Simulation summary

Ca4Cu3Zn2P5 (P6_3/mmc)
functional: DFT (r2SCAN)
ab-plane hole mass: 0.18 m_e
hole mass parallel to the c-axis: 8.7 m_e

CaIr2Si2 (I4/mmm)
functional: DFT (r2SCAN)
bulk elastic modulus: 152 GPa